monoclinic HfO2 (space group P21/c), Ca on Hf's site next to S on O's site, charge +1, spin 1/2, on the O site with 3 Hf at a mean 2.08 Å, about C1 symmetry, nucleus: Hf with 6 O at 2.02 to 2.20 Å and 1 S at 2.50 Å, 2.5 Å from the atom with the most spin by HSE06 (remark: this charge is never the stable one) => net spin on the atom (in its Voronoi cell) -0.001 electrons, net d spin on the atom (in its PAW sphere) -0.004 electrons